Within transition-state theory on r2SCAN+rVV10, the reaction Ru(tmm)(CO)3 → C7H5O3Ru* + H* (by C-H scission; Ru(tmm)(CO)3 = tricarbonyl(trimethylenemethane)ruthenium) at a full inhibitor layer of benzaldehyde (bound by benzaldehyde → C7H5O* + ½ H2; 2.5 per nm²) on clean Ru(0001) (1.57 nm² surface unit cell, gas-phase pressure of 10 Pa) (remark: not checked against measurements; assumes that the H is carried off; the inhibitors move aside, over an unknown barrier; with estimated vibrations) is found to have a log10 of the net rate per site in s⁻¹ at 150 °C, ignoring competing reactions of -16.6, a log10 of the net rate per site in s⁻¹ at 250 °C, ignoring competing reactions of -13.7 and a log10 of the net rate per site in s⁻¹ at 350 °C, ignoring competing reactions of -11.6.
The reaction [C4H3N]H* + HfCp(NMe2)3 → [C4H3N]Hf(C5H5)(NMe2)2* + HNMe2 (HfCp(NMe2)3 = (cyclopentadienyl)tris(dimethylamido)hafnium) at a full inhibitor layer of pyrrole (bound by pyrrole → C4H4N* + ½ H2; 4.7 per nm²), less one molecule per cell, on bare W(110) (1.48 nm² cell, gas at 10 Pa) was studied in transition-state theory on optB88-vdW//r2SCAN+rVV10 (remark: not checked against measurements; from a constrained structure, not a true saddle; with estimated vibrations), where its log10 of the net rate per site in s⁻¹ at 150 °C, ignoring competing reactions equals -0.5, its log10 of the net rate per site in s⁻¹ at 250 °C, ignoring competing reactions equals -1.7 and its log10 of the net rate per site in s⁻¹ at 350 °C, ignoring competing reactions equals -2.5.
Within transition-state theory on ωB97M-V//r2SCAN+rVV10, the reaction Ru(C6H6)(chd) → Ru(C6H6)* + chd (Ru(C6H6)(chd) = (benzene)(1,3-cyclohexadiene)ruthenium) at a full inhibitor layer of (dimethylamino)trimethylsilane (bound by SiMe3(NMe2) + H* → SiC3H9* + C2H7N; 2.8 per nm²) on amorphous SiO2 with 4.1 OH/nm² (1.45 nm² surface unit cell, gas-phase pressure of 10 Pa) (remark: not checked against measurements; a higher saddle may lie on the way; a spectator ligand has slipped on or left its metal; from a constrained structure, not a true saddle; one patch of a glass that a learned potential made; the constraint may raise the top; the slab has a lower form; the true top may be higher; with estimated vibrations) is found to have a log10 of the net rate per site in s⁻¹ at 150 °C, ignoring competing reactions of -44.1, a log10 of the net rate per site in s⁻¹ at 250 °C, ignoring competing reactions of -35.9 and a log10 of the net rate per site in s⁻¹ at 350 °C, ignoring competing reactions of -30.3.
The reaction N-H* + hexyne → N-(hexyne·H)* (hexyne = 3-hexyne) on AlN(0001) with 0.75 ML NH2 + 0.25 ML NH3 on the surface Al atoms (1.00 nm² surface unit cell, gas-phase pressure of 10 Pa) was studied in transition-state theory on optB88-vdW//r2SCAN+rVV10 (remark: r2SCAN+rVV10 missed its lab check on sticking probabilities; a higher saddle may lie on the way; a lower path may exist; the polar slab has an unscreened field; the product can fall back, so it assumes a further step that takes 1 s), where its log10 of the net rate per site in s⁻¹ at 150 °C, ignoring competing reactions equals -16.2, its log10 of the net rate per site in s⁻¹ at 250 °C, ignoring competing reactions equals -13.4, its log10 of the net rate per site in s⁻¹ at 350 °C, ignoring competing reactions equals -12.0 and its log10 of the net rate per site in s⁻¹ at 450 °C, ignoring competing reactions equals -12.2.
Within transition-state theory on optB88-vdW//r2SCAN+rVV10, the reaction O-[C3H9Si]* + HfCl4 → O-HfCl3* + [C3H9Si]Cl at a full inhibitor layer of (dimethylamino)trimethylsilane (bound by SiMe3(NMe2) + H* → SiC3H9* + C2H7N; 3.9 per nm²) on amorphous Ta2O5 with 4.7 OH/nm² (1.27 nm² surface unit cell, gas-phase pressure of 10 Pa) (remark: not checked against measurements; a higher saddle may lie on the way; one patch of a glass that a learned potential made; the slab has a lower form; with estimated vibrations) is found to have a log10 of the net rate per site in s⁻¹ at 150 °C, ignoring competing reactions of -23.4, a log10 of the net rate per site in s⁻¹ at 250 °C, ignoring competing reactions of -19.1 and a log10 of the net rate per site in s⁻¹ at 350 °C, ignoring competing reactions of -16.1.
The reaction OH* + AcOH → OAc* + H2O (AcOH = acetic acid) on amorphous WO3 with 4.1 OH per nm² (a model of tungsten's native oxide) (1.46 nm² cell, gas at 10 Pa) was studied in transition-state theory on ωB97M-V//r2SCAN+rVV10 (remark: r2SCAN+rVV10 missed its lab check on sticking probabilities; from a constrained structure, not a true saddle; one patch of a glass that a learned potential made; with estimated vibrations), where its log10 of the net rate per site in s⁻¹ at 150 °C, ignoring competing reactions equals -2.5, its log10 of the net rate per site in s⁻¹ at 250 °C, ignoring competing reactions equals -2.0, its log10 of the net rate per site in s⁻¹ at 350 °C, ignoring competing reactions equals -1.5 and its log10 of the net rate per site in s⁻¹ at 450 °C, ignoring competing reactions equals -1.2.
Within transition-state theory on HSE06-D3(BJ)//r2SCAN+rVV10, the reaction O-H* + MoCl5 → O-MoCl4* + HCl at a full inhibitor layer of methanesulfonic acid (bound by MeSO3H + OH* → CH3SO3* + H2O; 3.6 per nm²) on amorphous Al2O3 with 7.2 OH/nm² (1.11 nm² surface unit cell, gas-phase pressure of 10 Pa) (remark: not checked against measurements; a surface atom is drawn up, over an unknown barrier; an unconfirmed saddle; one patch of a glass that a learned potential made; other bonds change too; the slab has a lower form; with estimated vibrations) is found to have a log10 of the net rate per site in s⁻¹ at 250 °C, ignoring competing reactions of -11.0, a log10 of the net rate per site in s⁻¹ at 400 °C, ignoring competing reactions of -9.1 and a log10 of the net rate per site in s⁻¹ at 550 °C, ignoring competing reactions of -7.8.
Within transition-state theory on ωB97M-V//r2SCAN+rVV10, the reaction Mo(MeCp)(CO)2(NO) → Mo(MeCp)(CO)(NO)* + CO (Mo(MeCp)(CO)2(NO) = dicarbonyl(methylcyclopentadienyl)(nitrosyl)molybdenum) on amorphous Si3N4 with 4.3×10¹⁴ cm⁻² NH2 and 4.3×10¹⁴ cm⁻² NH (1.16 nm² surface unit cell, gas-phase pressure of 10 Pa) (remark: r2SCAN+rVV10 missed its lab check on sticking probabilities; its edge-sharing tetrahedra may be unusually reactive; one patch of a glass that a learned potential made; the slab has a lower form) is found to have a log10 of the net rate per site in s⁻¹ at 150 °C, ignoring competing reactions of -4.7, a log10 of the net rate per site in s⁻¹ at 250 °C, ignoring competing reactions of -4.1, a log10 of the net rate per site in s⁻¹ at 350 °C, ignoring competing reactions of -3.7 and a log10 of the net rate per site in s⁻¹ at 450 °C, ignoring competing reactions of -3.4.
Within transition-state theory on rev-vdW-DF2//r2SCAN+rVV10, the reaction Ru(CO)3(tmm·H)* + H2 → RuH(CO)3* + tmm·H2 on hydroxylated monoclinic ZrO2(-111), with 4.5 bridging OH per nm², carrying the product of O-H* + Ru(tmm)(CO)3 → O-Ru(CO)3(tmm·H)* (1.33 nm² cell, gas at 10 Pa) (remark: not checked against measurements; with estimated vibrations) is found to have a log10 of the net rate per site in s⁻¹ at 150 °C, ignoring competing reactions of -10.9, a log10 of the net rate per site in s⁻¹ at 250 °C, ignoring competing reactions of -8.3, a log10 of the net rate per site in s⁻¹ at 350 °C, ignoring competing reactions of -6.6 and a log10 of the net rate per site in s⁻¹ at 450 °C, ignoring competing reactions of -5.3.
The reaction Si-H* + HfCp(NMe2)3 → Si-Hf(C5H5)(NMe2)2* + HNMe2 (HfCp(NMe2)3 = (cyclopentadienyl)tris(dimethylamido)hafnium) on Si(100)-(2×1) with two H per dimer, one on each dimer atom (1.18 nm² surface unit cell, gas-phase pressure of 10 Pa) was studied in transition-state theory on rev-vdW-DF2//r2SCAN+rVV10 (remark: this method missed its lab check on sticking probabilities), where its log10 of the net rate per site in s⁻¹ at 150 °C, ignoring competing reactions equals -2.5, its log10 of the net rate per site in s⁻¹ at 250 °C, ignoring competing reactions equals -2.5, its log10 of the net rate per site in s⁻¹ at 350 °C, ignoring competing reactions equals -2.5 and its log10 of the net rate per site in s⁻¹ at 450 °C, ignoring competing reactions equals -2.6.
The reaction Hf(NMe2)4 → C8H23HfN4* + H* (by C-H scission, on the surface's metal atoms; Hf(NMe2)4 = tetrakis(dimethylamido)hafnium) at a full inhibitor layer of butanethiol (bound by BuSH → C4H9S* + ½ H2; 5.6 per nm²) on clean TiN(100) (1.78 nm² surface unit cell, gas-phase pressure of 10 Pa) was studied in transition-state theory on rev-vdW-DF2//r2SCAN+rVV10 (remark: not checked against measurements; from a constrained structure, not a true saddle; its electronic state is in doubt; the final products' energy is unknown; the inhibitors move aside, over an unknown barrier; the reference layer relaxed to a lower form; with estimated vibrations), where its log10 of the net rate per site in s⁻¹ at 150 °C, ignoring competing reactions equals -69.6, its log10 of the net rate per site in s⁻¹ at 250 °C, ignoring competing reactions equals -57.8 and its log10 of the net rate per site in s⁻¹ at 350 °C, ignoring competing reactions equals -49.7.
The reaction Hf(NMe2)4 → C8H23HfN4* + H* (by C-H scission; Hf(NMe2)4 = tetrakis(dimethylamido)hafnium) at a full inhibitor layer of bis(dimethylamino)dimethylsilane (bound by SiMe2(NMe2)2 → SiC4H12N* + C2H6N*; 1.3 per nm²) on clean C54-TiSi2(001) (1.57 nm² surface unit cell, gas-phase pressure of 10 Pa) was studied in transition-state theory on optB88-vdW//r2SCAN+rVV10 (remark: not checked against measurements; a product has no bond to the surface, and might desorb; assumes that the H is carried off; the slab has a lower form; with estimated vibrations), where its log10 of the net rate per site in s⁻¹ at 150 °C, ignoring competing reactions equals -15.9, its log10 of the net rate per site in s⁻¹ at 250 °C, ignoring competing reactions equals -14.2 and its log10 of the net rate per site in s⁻¹ at 350 °C, ignoring competing reactions equals -13.1.
The reaction [C6H5N]H* + Ru(EtCp)2 → [C6H5N]Ru(EtCp)* + EtCpH (Ru(EtCp)2 = bis(ethylcyclopentadienyl)ruthenium) at a full inhibitor layer of aniline (bound by aniline + OH* → C6H6N* + H2O; 2.7 per nm²), less one molecule per cell, on amorphous TiO2 with 4.1 OH/nm² (1.46 nm² surface unit cell, gas-phase pressure of 10 Pa) was studied in transition-state theory on r2SCAN+rVV10 (remark: not checked against measurements; an unconfirmed saddle; one patch of a glass that a learned potential made; the separated products may be too high; with estimated vibrations), where its log10 of the net rate per site in s⁻¹ at 150 °C, ignoring competing reactions equals -15.2, its log10 of the net rate per site in s⁻¹ at 250 °C, ignoring competing reactions equals -12.4 and its log10 of the net rate per site in s⁻¹ at 350 °C, ignoring competing reactions equals -10.4.
The reaction BuPO3H2 → O2P(OH)Bu* + H* (by O-H scission; BuPO3H2 = butylphosphonic acid) on clean Co(0001) (1.47 nm² surface unit cell, gas-phase pressure of 10 Pa) was studied in transition-state theory on r2SCAN+rVV10 (remark: this method missed its lab check on sticking probabilities; assumes that the H is carried off), where its log10 of the net rate per site in s⁻¹ at 150 °C, ignoring competing reactions equals 4.3, its log10 of the net rate per site in s⁻¹ at 250 °C, ignoring competing reactions equals 4.3, its log10 of the net rate per site in s⁻¹ at 350 °C, ignoring competing reactions equals 4.3 and its log10 of the net rate per site in s⁻¹ at 450 °C, ignoring competing reactions equals 4.2.
Within transition-state theory on r2SCAN+rVV10, the reaction RuCp2 → C10H9Ru* + H* (by C-H scission; RuCp2 = bis(cyclopentadienyl)ruthenium) at a full inhibitor layer of butylphosphonic acid (bound by BuPO3H2 → PC4H10O3* + ½ H2; 5.4 per nm²), less one molecule per cell, on clean Cu(111) (1.48 nm² surface unit cell, gas-phase pressure of 10 Pa) (remark: not checked against measurements; a higher saddle may lie on the way; an unconfirmed saddle; assumes that the H is carried off; the inhibitors move aside, over an unknown barrier; the reference layer relaxed to a lower form; with estimated vibrations) is found to have a log10 of the net rate per site in s⁻¹ at 150 °C, ignoring competing reactions of -34.3, a log10 of the net rate per site in s⁻¹ at 250 °C, ignoring competing reactions of -27.7 and a log10 of the net rate per site in s⁻¹ at 350 °C, ignoring competing reactions of -23.2.
Within transition-state theory on r2SCAN+rVV10, the reaction O-H* + Ru(C6H6)(chd) → O-Ru(C6H6)(chd·H)* (Ru(C6H6)(chd) = (benzene)(1,3-cyclohexadiene)ruthenium) on amorphous HfO2 with 6.7 OH per nm² (1.19 nm² cell, gas at 10 Pa) (remark: this method missed its lab check on sticking probabilities; a lower path may exist; one patch of a glass that a learned potential made; the product can fall back, so it assumes a further step that takes 1 s) is found to have a log10 of the net rate per site in s⁻¹ at 150 °C, ignoring competing reactions of -7.9, a log10 of the net rate per site in s⁻¹ at 250 °C, ignoring competing reactions of -9.1, a log10 of the net rate per site in s⁻¹ at 350 °C, ignoring competing reactions of -10.0 and a log10 of the net rate per site in s⁻¹ at 450 °C, ignoring competing reactions of -10.7.
Within transition-state theory on r2SCAN+rVV10, the reaction Ru(dmbd)(CO)3 → Ru(CO)3* + dmbd* (Ru(dmbd)(CO)3 = tricarbonyl(2,3-dimethylbutadiene)ruthenium) on bare Pt(111) (1.07 nm² cell, gas at 10 Pa) (remark: this method missed its lab check on sticking probabilities; its electronic state is in doubt; no saddle was found; the adsorbed molecule has a nearly broken bond; the product can fall back, so it assumes a further step that takes 1 s; with estimated vibrations) is found to have a log10 of the net rate per site in s⁻¹ at 150 °C, ignoring competing reactions of -12.5, a log10 of the net rate per site in s⁻¹ at 250 °C, ignoring competing reactions of -10.1, a log10 of the net rate per site in s⁻¹ at 350 °C, ignoring competing reactions of -8.5 and a log10 of the net rate per site in s⁻¹ at 450 °C, ignoring competing reactions of -7.3.
Within transition-state theory on rev-vdW-DF2//r2SCAN+rVV10, the reaction Mo(NtBu)2(NMe2)2 → Mo(NtBu)(NMe2)2* + NtBu* (Mo(NtBu)2(NMe2)2 = bis(tert-butylimido)bis(dimethylamido)molybdenum) at a full inhibitor layer of (dimethylamino)trimethylsilane (bound by SiMe3(NMe2) → SiC5H14N* + ½ H2; 2.0 per nm²) on clean Mo(110) (1.54 nm² surface unit cell, gas-phase pressure of 10 Pa) (remark: not checked against measurements; from a constrained structure, not a true saddle; its electronic state is in doubt; the final products' energy is unknown; the inhibitors move aside, over an unknown barrier; with estimated vibrations) is found to have a log10 of the net rate per site in s⁻¹ at 150 °C, ignoring competing reactions of -49.0, a log10 of the net rate per site in s⁻¹ at 250 °C, ignoring competing reactions of -40.9 and a log10 of the net rate per site in s⁻¹ at 350 °C, ignoring competing reactions of -35.3.